First-principles data

WMoS2Te2 (P-6m2), -1.6% biaxial strain in the (0001) plane; rVV10; ε⊥ (normal to the (0001) plane): 0.844 %
TaZr2C (P63/mmc); PET-OMat-S (machine-learned potential); ΔHf: -0.35 eV atom⁻¹